hafnium indium carbide MAX phase, -3% uniaxial strain along [1-100] by r²SCAN -> calculated band gap 0.00 eV; vs expt.: unstrained Hf2InC (211 MAX phase, P63/mmc): band gap = 0 eV (a metal, no gap)
MgGe₂I₆ (No. 12) by SCAN0 -> calculated band gap 3.69 eV
ZrVPt₂Se₈ (No. 10) by HSE06 -> calculated band gap 0.00 eV
SbAs₃Se₆ (No. 11), +1.6% uniaxial strain along [100] by MN15 -> calculated band gap 2.35 eV
CaCd (Pnma), on the lattice of CaZn by HSE06 -> calculated band gap 0.00 eV
Cu5AgP (P4/mmm), +6.75% shear strain between [110] and [001] by SOGGA -> calculated band gap 0.00 eV
ZnSiO3 (R3c) by r²SCAN -> calculated band gap 4.58 eV
Si₆H₁₄O₅ (No. 5), at 3 GPa by HISS -> calculated band gap 4.93 eV
Mo₂Re₂S₅TeSe₂ (No. 6) by LDA -> calculated band gap 0.00 eV
Mg₄RhPd₂Ag (No. 166), +3% biaxial strain in the (0001) plane by PBEsol -> calculated band gap 0.00 eV
Sc₃RuIr₂Ga₃ (No. 189), on the lattice of Sc3RuCo2Ga3 by LDA -> calculated band gap 0.00 eV
Ba₂TlPCl₂ (No. 187), +4.5% biaxial strain in the (0001) plane by WC -> calculated band gap 0.37 eV
Pd₂Co₃Ni₂ (No. 160) by r2SCAN+rVV10 -> calculated band gap 0.00 eV
NbGeC₂ (No. 156), -2% biaxial strain in the (0001) plane by revTPSS -> calculated band gap 0.00 eV
PbAg₂C₂O₆ (No. 147) by LDA -> calculated band gap 2.68 eV
Fe₃Co₃Pd₄ (No. 156) by HSE12s -> calculated band gap 0.00 eV